DFT results

Task: estimate the LDA on r2SCAN+rVV10 geometries result for a shorted capacitor of wurtzite Al0.67Sc0.33N (0001) between Pt(111) electrodes (8 cation planes thick, ordered alloy with zigzag chains of the rarer cation, at +2% biaxial strain, fcc Pt strained to fit the film, abrupt single-domain model) (remark: not checked against measurements).
Answer: E⊥ in the film (normal to the film plane, negative if opposing P) 0.5 MV/cm

Q: What does r2SCAN+rVV10 give for a short-circuited W(110)/Hf0.5Zr0.5O2(001)/W(110) capacitor with a polar Pca2_1 film (8 cation monolayers, ordered alloy, bcc W epitaxially strained to the film, abrupt interfaces, single domain, cubic fluorite reference for P, modified top interface (outermost cations all La, 1/2 O vacancies per outermost cation), P directed from the film into the top electrode) (remark: not checked against measurements)?
A: The E⊥ in the film (normal to the film plane, negative if opposing P) is 0.3 MV/cm.

Task: estimate the TASK on r2SCAN+rVV10 geometries result for a short-circuited Mo(110)/Hf0.5Zr0.5O2(001)/Mo(110) capacitor with a polar Pca2_1 film (monodomain layer 8 cation planes thick, ordered cation sublattice, abrupt junctions, bcc Mo strained to be commensurate with the layer, P measured from cubic fluorite, H-rich upper interface (1/2 extra per outermost cation), polarized away from it) (remark: not checked against measurements).
Answer: E⊥ in the film (normal to the film plane, negative if opposing P) -0.8 MV/cm

Q: What does LDA on r2SCAN+rVV10 geometries give for a polar tetragonal (P4mm) BaTiO3(001) slab between the (001) faces of two short-circuited platinum electrodes (17 cation planes thick, ending in BaO, fcc Pt strained to fit the film, abrupt single-domain model) (remark: not checked against measurements)?
A: The E⊥ in the film (normal to the film plane, negative if opposing P) is 1.1 MV/cm.

Task: estimate the r2SCAN+rVV10 result for a shorted capacitor of tetragonal (P4mm) PbTiO3 (001) between Pt(001) electrodes (17 cation planes thick, ending in TiO2, at -2% biaxial strain, fcc Pt strained to fit the film, abrupt single-domain model) (remark: not checked against measurements).
Answer: E⊥ in the film (normal to the film plane, negative if opposing P) 0.6 MV/cm

Q: What does LDA on r2SCAN+rVV10 geometries give for a shorted capacitor of polar (Pca21) ZrO2 (001) between Ti-ended TiN(111) electrodes (8 cation planes thick, rock-salt TiN strained to fit the film, abrupt single-domain model, polarization counted from cubic fluorite) (remark: not checked against measurements; a band edge is near the Fermi level in r2SCAN+rVV10, so carriers may spill into the film)?
A: The E⊥ in the film (normal to the film plane, negative if opposing P) is -2.7 MV/cm.

Task: estimate the r2SCAN+rVV10 result for a zero-bias (short-circuit) capacitor with Ru(0001) contacts on both sides of a P21/c ZrO2(001) layer (8 cation planes thick, clamped to the polar phase's lattice, twofold axis a along the polar phase's long axis, hcp Ru strained to fit the film, abrupt single-domain model) (remark: not checked against measurements; the electrode is strained by up to 5.5%).
Answer: magnitude of the out-of-plane electric field in the film 0.0 MV/cm

Q: What does PBEsol on r2SCAN+rVV10 geometries give for a P4mm BaTiO3(001) ferroelectric capacitor with RuO2-terminated SrRuO3(001) top and bottom electrodes in short circuit (17 cation planes thick, ending in BaO, cubic perovskite SrRuO3 strained to fit the film, abrupt single-domain model, with Ca in place of all the outermost cations at its top interface, polarized away from the top interface) (remark: not checked against measurements; sensitive to spin; a band edge is near the Fermi level in r2SCAN+rVV10, so carriers may spill into the film)?
A: The E⊥ in the film (normal to the film plane, negative if opposing P) is -2.2 MV/cm.

Task: estimate the LDA on r2SCAN+rVV10 geometries result for a wurtzite-type GaN(0001) capacitor with C-terminated TaC(111) electrodes at zero bias (film: 8 cation layers, single domain, electrodes: rock-salt TaC strained to film) (remark: not checked against measurements; an interface reacted).
Answer: E⊥ in the film (normal to the film plane, negative if opposing P) 4.2 MV/cm

Task: estimate the r2SCAN+rVV10 result for a shorted capacitor of wurtzite AlN (0001) between Pt(111) electrodes (6 cation planes thick, fcc Pt strained to fit the film, abrupt single-domain model) (remark: not checked against measurements; the film is so thin that its interfaces distort its middle; an electrode reconstructed).
Answer: E⊥ in the film (normal to the film plane, negative if opposing P) 0.2 MV/cm

Task: estimate the TASK on r2SCAN+rVV10 geometries result for the MoSi2(001)/Pca2_1-HfO2(001)/MoSi2(001) junction in short circuit with Si termination of both electrodes (8 cation planes thick, tetragonal MoSi2 strained to fit the film, abrupt single-domain model, polarization counted from cubic fluorite) (remark: not checked against measurements).
Answer: E⊥ in the film (normal to the film plane, negative if opposing P) 4.5 MV/cm

Q: What does LDA on r2SCAN+rVV10 geometries give for a short-circuited Ru(0001)/Hf0.5Zr0.5O2(111)/Ru(0001) capacitor with a polar Pca2_1 film (8 cation layers, ordered alloy, hcp Ru strained to match the film, abrupt interfaces, single domain, polarization referenced to cubic fluorite) (remark: not checked against measurements)?
A: The E⊥ in the film (normal to the film plane, negative if opposing P) is 1.0 MV/cm.

Task: estimate the RPBE on r2SCAN+rVV10 geometries result for a wurtzite-type Al0.67Sc0.33N(0001) capacitor with N-terminated ZrN(111) electrodes at zero bias (8-cation-plane alloy slab with ordered zigzag chains of the minor cation, ZrN in the NaCl structure epitaxially strained to the slab, atomically abrupt contacts, no domain walls) (remark: not checked against measurements; an electrode reconstructed).
Answer: E⊥ in the film (normal to the film plane, negative if opposing P) -4.2 MV/cm

Task: estimate the r2SCAN+rVV10 result for a wurtzite Al0.67Sc0.33N(0001) film sandwiched between two Mo(110) electrodes under short-circuit boundary conditions (single-domain ordered alloy film of 10 cation planes, less abundant cation in zigzag chains, atomically sharp contacts to bcc molybdenum strained to the film) (remark: not checked against measurements).
Answer: E⊥ in the film (normal to the film plane, negative if opposing P) 1.8 MV/cm

Task: estimate the r2SCAN+rVV10 result for (100)-oriented t-HfO2 (P42/nmc) between two tungsten (110) electrodes shorted together (8 cation planes thick, clamped to the polar phase's lattice, pseudocubic indices, fourfold axis in the plane along the polar phase's long axis, bcc W strained to fit the film, abrupt single-domain model) (remark: not checked against measurements).
Answer: magnitude of the out-of-plane electric field in the film 0.1 MV/cm

Task: estimate the LDA on r2SCAN+rVV10 geometries result for a shorted capacitor of polar (Pca21) HfO2 (001) between Ti(0001) electrodes (8 cation planes thick, hcp Ti strained to fit the film, abrupt single-domain model, polarization counted from cubic fluorite) (remark: not checked against measurements).
Answer: E⊥ in the film (normal to the film plane, negative if opposing P) -1.2 MV/cm

Q: What does RPBE on r2SCAN+rVV10 geometries give for a shorted capacitor of monoclinic (P21/c) Hf0.5Zr0.5O2 (001) between Ti-ended TiN(111) electrodes (8 cation planes thick, ordered alloy, clamped to the polar phase's lattice, twofold axis a along the polar phase's long axis, rock-salt TiN strained to fit the film, abrupt single-domain model) (remark: not checked against measurements)?
A: The magnitude of the out-of-plane electric field in the film is 0.2 MV/cm.

Task: estimate the RPBE on r2SCAN+rVV10 geometries result for a wurtzite Al0.67Sc0.33N(0001) film sandwiched between two V(001) electrodes under short-circuit boundary conditions (8 cation planes thick, ordered alloy with zigzag chains of the rarer cation, bcc V strained to fit the film, single domain) (remark: not checked against measurements; the electrode is strained by up to 5.4%; an interface reacted; a band edge is near the Fermi level in r2SCAN+rVV10, so carriers may spill into the film).
Answer: E⊥ in the film (normal to the film plane, negative if opposing P) -4.4 MV/cm

Q: What does r2SCAN+rVV10 give for a wurtzite-type Al0.67Sc0.33N(0001) capacitor with N-terminated TaN(111) electrodes at zero bias (8-cation-plane alloy slab with ordered zigzag chains of the minor cation, TaN in the NaCl structure epitaxially strained to the slab, atomically abrupt contacts, no domain walls) (remark: not checked against measurements; the electrode is strained by up to 5.4%; an electrode reconstructed)?
A: The E⊥ in the film (normal to the film plane, negative if opposing P) is -0.2 MV/cm.

Q: What does PBEsol on r2SCAN+rVV10 geometries give for (0001)-oriented wurtzite-type Al0.67Sc0.33N between Ru(0001) electrodes at zero bias (8 cation layers thick, ordered alloy with zigzag minority-cation chains, hcp Ru strained to match the film, single domain, abrupt interfaces) (remark: not checked against measurements)?
A: The E⊥ in the film (normal to the film plane, negative if opposing P) is 1.7 MV/cm.

Q: What does PBEsol on r2SCAN+rVV10 geometries give for an MFM capacitor at 0 V (ferroelectric: Pca21 Hf0.5Zr0.5O2 (001), both electrodes: Ta (001)) (single-domain cation-ordered film of 8 cation layers, sharp interfaces, bcc Ta electrodes strained to the film lattice, P relative to cubic fluorite) (remark: not checked against measurements)?
A: The E⊥ in the film (normal to the film plane, negative if opposing P) is -1.8 MV/cm.

Task: estimate the TASK on r2SCAN+rVV10 geometries result for t-KNbO3(001) (space group P4mm) between TiN(001) electrodes in short circuit (17 cation planes thick, ending in KO, rock-salt TiN strained to fit the film, abrupt single-domain model, polarity named as it started) (remark: not checked against measurements; the electrode is strained by up to 6.0%; the film lost most of its polarization as it relaxed; carriers spilled into the film in r2SCAN+rVV10, so barriers and fields reflect a pinned band edge, not the interface; rough, as the potential in the film isn't linear).
Answer: E⊥ in the film (normal to the film plane, negative if opposing P) 0.1 MV/cm

Task: estimate the r2SCAN+rVV10 result for a shorted capacitor of tetragonal (P4mm) KNbO3 (001) between Au(001) electrodes (17 cation planes thick, ending in KO, fcc Au strained to fit the film, abrupt single-domain model) (remark: not checked against measurements; a band edge is near the Fermi level in r2SCAN+rVV10, so carriers may spill into the film).
Answer: E⊥ in the film (normal to the film plane, negative if opposing P) -1.3 MV/cm

Q: What does r2SCAN+rVV10 give for a shorted capacitor of wurtzite AlN (0001) between Ag(110) electrodes (8 cation planes thick, fcc Ag strained to fit the film, abrupt single-domain model) (remark: not checked against measurements; the electrode is strained by up to 7.0%; an electrode reconstructed)?
A: The E⊥ in the film (normal to the film plane, negative if opposing P) is -8.1 MV/cm.

Q: What does PBEsol on r2SCAN+rVV10 geometries give for a wurtzite-type ZnO(0001) capacitor with Nb-terminated NbN(111) electrodes at zero bias (film: 8 cation layers, single domain, electrodes: rock-salt NbN strained to film) (remark: not checked against measurements; an interface reacted; carriers spilled into the film in r2SCAN+rVV10, so barriers and fields reflect a pinned band edge, not the interface)?
A: The E⊥ in the film (normal to the film plane, negative if opposing P) is 4.0 MV/cm.

Task: estimate the RPBE on r2SCAN+rVV10 geometries result for a wurtzite-type AlN(0001) capacitor with Ti-terminated TiC(111) electrodes at zero bias (tFE = 8 cation layers, TiC (rock salt) strained to the FE, abrupt interfaces, single domain) (remark: not checked against measurements).
Answer: E⊥ in the film (normal to the film plane, negative if opposing P) 4.4 MV/cm

Task: estimate the LDA on r2SCAN+rVV10 geometries result for a wurtzite-type GaN(0001) capacitor with O-terminated IrO2(101) electrodes at zero bias (8 cation layers, rutile IrO2 strained to match the film, single-domain state) (remark: not checked against measurements; the electrode is strained by up to 5.6%; an interface reacted).
Answer: E⊥ in the film (normal to the film plane, negative if opposing P) 3.3 MV/cm

Task: estimate the RPBE on r2SCAN+rVV10 geometries result for a wurtzite AlN(0001) film sandwiched between two Nb(110) electrodes under short-circuit boundary conditions (8-cation-layer monodomain film, abrupt interfaces, body-centered cubic niobium strained to match) (remark: not checked against measurements).
Answer: E⊥ in the film (normal to the film plane, negative if opposing P) 2.8 MV/cm

Q: What does LDA on r2SCAN+rVV10 geometries give for a short-circuited RhAl/KNbO3/RhAl (001) heterostructure with Rh-terminated RhAl and with KNbO3 in the tetragonal P4mm phase (ferroelectric thickness 17 cation layers, KO terminal planes, CsCl-structure RhAl contacts strained to match the film, ideally abrupt interfaces, one domain) (remark: not checked against measurements; the electrode is strained by up to 5.6%; carriers spilled into the film in r2SCAN+rVV10, so barriers and fields reflect a pinned band edge, not the interface)?
A: The E⊥ in the film (normal to the film plane, negative if opposing P) is -2.5 MV/cm.

Q: What does RPBE on r2SCAN+rVV10 geometries give for a wurtzite-type Al0.67Sc0.33N(0001) capacitor with V-terminated VN(111) electrodes at zero bias (8-cation-plane alloy slab with ordered zigzag chains of the minor cation, VN in the NaCl structure epitaxially strained to the slab, atomically abrupt contacts, no domain walls) (remark: not checked against measurements; an electrode reconstructed)?
A: The E⊥ in the film (normal to the film plane, negative if opposing P) is 4.2 MV/cm.

Task: estimate the PBEsol on r2SCAN+rVV10 geometries result for a zero-bias junction of FE HfO2(001) (Pca2_1) with V-terminated VN(111) on both sides (8 cation monolayers, rocksalt VN epitaxially strained to the ferroelectric, atomically sharp interfaces, monodomain, P referenced to the Fm-3m fluorite phase) (remark: not checked against measurements).
Answer: E⊥ in the film (normal to the film plane, negative if opposing P) 1.8 MV/cm

Task: estimate the PBEsol on r2SCAN+rVV10 geometries result for a polar tetragonal (P4mm) PbTiO3(001) slab between the (001) faces of two short-circuited vanadium electrodes (16 cation planes thick, ending in TiO2 below and PbO above, bcc V strained to fit the film, abrupt single-domain model, polarized away from the top interface) (remark: not checked against measurements; the electrode is strained by up to 7.9%; sensitive to the k-mesh; carriers spilled into the film in r2SCAN+rVV10, so barriers and fields reflect a pinned band edge, not the interface).
Answer: E⊥ in the film (normal to the film plane, negative if opposing P) -1.0 MV/cm